| formula | space group | functional | result |
|---|---|---|---|
| trigonal Zr3CSbN | #164 | DFT-r2SCAN | rigidity modulus 59.7 GPa; E 160 GPa; Poisson's ratio (μ) 0.34; theoretical density 7.34 g/cm^3; hydrostatic bulk modulus 165 GPa; elastic anisotropy (universal index) 1.1 |
| SrMg2Ni2 | I4/mmm | DFT-r2SCAN | ρ × λ (worst axis) 20.1 ×10⁻¹⁶ Ω m² |
| rhombohedral Pd3InSb8 | #148 | r²SCAN+rVV10 | calculated band gap with SOC 0.00 eV |
| hexagonal CaCuP | #194 | DFT-r2SCAN | ε2^inter(3 eV) 14; ε2^inter(5 eV) 8.0 |
| MgIrBi | F-43m | DFT-r2SCAN | ε2^inter(0.5 eV) 16; ε2^inter(0.75 eV) 16; ε2^inter(1 eV) 28; ε2^inter(1.25 eV) 24; ε2^inter(1.5 eV) 15; ε2^inter(2 eV) 15 |
| monoclinic MnO(PO4) | #15 | r²SCAN+U | elastic tensor component C44 41.7 GPa; elastic tensor component C55 115 GPa; elastic tensor component C66 70.9 GPa; elastic tensor component C15 -89.6 GPa; elastic tensor component C25 -0.8 GPa; elastic tensor component C35 16.6 GPa |
| BiMgGa2O6 | C2/c | DFT-r2SCAN | m*h,b 3.6 m₀; hole mass 3° off the ab-plane normal 11 m₀; mh* (3° from a) 16 m₀ |
| Cu2Ag7 | I4/mmm | DFT-r2SCAN | ωp 8.46 eV; Fermi-surface rms average of vF 12.9 ×10⁵ m/s; bulk resistivity × electron mean free path 9.10 ×10⁻¹⁶ Ω m²; smallest principal plasma frequency 8.41 eV; maximum Drude plasma frequency 8.49 eV; resistivity scaling figure of merit ρλ for the best axis 8.77 ×10⁻¹⁶ Ω m² |
| orthorhombic Mg3CrN3 | #63 | DFT-r2SCAN | electron density-of-states effective mass 2.0 m₀; conduction band effective density of states Nc at 300 K 6.9e+19 cm^-3; energy difference from the first conduction band to the next with the same spin 0.22 eV; effective mass of holes 2.3 m₀; density of states effective mass of holes 3.4 m₀; valence-band effective DOS at 300 K 1.6e+20 cm^-3 |
| cubic Sr2NiTiO6 | #225 | DFT-HSE06 | calculated Eg 1.62 eV |
| orthorhombic Rb2LiCaCl5 | #36 | r²SCAN with spin–orbit coupling | band gap Eg including spin-orbit coupling (r2SCAN) 5.70 eV |
| triclinic ZnNiF4 | #2 | r²SCAN+U | net magnetization 0.00 μ_B/atom |
| Cs2BeS2 | P21/c | r²SCAN+rVV10 | formation energy -1.37 eV atom⁻¹ |
| tetragonal Mg5PdAu2In2 | #127 | DFT-r2SCAN | palladium 4d occupation number per atom 9.7; occupied Pd 4d band center relative to the Fermi level -3.42 eV; gold 5d occupation number per atom 9.8; occupied Au 5d band center relative to the Fermi level -5.26 eV; indium 5s occupation number per atom 1.5; occupied In 5s band center relative to the Fermi level -5.22 eV |
| monoclinic PtTiS4 | #12 | r²SCAN+rVV10 | incompressibility 39 GPa |
| hexagonal Zr2RuAl3 | #194 | DFT-r2SCAN | Vzz(Zr) 3.34 ×10²¹ V/m²; Zr quadrupolar asymmetry parameter ηQ 0.00; absolute value of the nuclear quadrupole coupling constant of zirconium 14.2 MHz; highest Zr NQR frequency 4.26 MHz; Vzz(Ru) 4.19 ×10²¹ V/m²; Ru quadrupolar asymmetry parameter ηQ 0.00 |
| orthorhombic BaCo2Sn8 | #66 | DFT-r2SCAN | formation energy -0.15 eV atom⁻¹ |
| trigonal K2ZrAs2S6 | #147 | r²SCAN+rVV10 | absolute value of the nuclear quadrupole coupling constant of zirconium 3.05 MHz; highest Zr NQR frequency 0.915 MHz; Vzz(As) -17.7 ×10²¹ V/m²; As quadrupolar asymmetry parameter ηQ 0.00; absolute value of the nuclear quadrupole coupling constant of arsenic 133 MHz; highest As NQR frequency 66.5 MHz |
| triclinic CuZnGa3 | #2 | DFT-r2SCAN | ωp 5.68 eV; Fermi-surface rms average of vF 9.94 ×10⁵ m/s; bulk resistivity × electron mean free path 15.7 ×10⁻¹⁶ Ω m²; smallest principal plasma frequency 4.96 eV; maximum Drude plasma frequency 6.44 eV; resistivity scaling figure of merit ρλ for the best axis 12.7 ×10⁻¹⁶ Ω m² |
| Pb2UO2(PO4)2 | P-1 | DFT-r2SCAN | lead 6s occupation number per atom 1.9; Pb 6s-band center vs. VBM (occupied states) -4.85 eV; lead 6p occupation number per atom 0.8; Pb 6p-band center vs. VBM (occupied states) -3.22 eV; uranium 6d occupation number per atom 1.7; U 6d-band center vs. VBM (occupied states) -3.85 eV |
| orthorhombic LaY5In6 | #71 | DFT-r2SCAN | La-5d N(EF) per eV per La atom 0.72; La-4f N(EF) per eV per La atom 0.10; Y-4d N(EF) per eV per Y atom 0.59; In-5s N(EF) per eV per In atom 0.051; In-5p N(EF) per eV per In atom 0.20 |
| monoclinic CaHfSi2O7 | #5 | DFT-r2SCAN | absolute value of the nuclear quadrupole coupling constant of hafnium 1145 MHz; highest Hf NQR frequency 220 MHz; Vzz(Si) 1.97 ×10²¹ V/m²; Si quadrupolar asymmetry parameter ηQ 0.78 |
| hexagonal Rh3GaB | #194 | DFT-r2SCAN | rhodium 4d occupation number per atom 8.3; occupied Rh 4d band center relative to the Fermi level -2.91 eV; gallium 4s occupation number per atom 1.2; occupied Ga 4s band center relative to the Fermi level -7.27 eV; gallium 4p occupation number per atom 2.0; occupied Ga 4p band center relative to the Fermi level -3.77 eV |
| orthorhombic Ti5CrRu6 | #71 | DFT-r2SCAN | mean Bader effective charge QB of Ti 1.45 e; mean Bader effective charge QB of Cr 0.76 e; mean Bader effective charge QB of Ru -1.34 e |